With r²SCAN, we obtain for ZnTa4S8 (F-43m) a density-of-states mass of conduction electrons of 1.8 m_e, a CB effective density of states at 300 K of 5.8e+19 cm⁻³, an energy difference between the first and second conduction bands of 0.63 eV, a hole effective mass of 2.2 m_e, a DOS effective mass m*_DOS (holes) of 9.8 m_e and an effective DOS Nv (T = 300 K) of 7.7e+20 cm⁻³.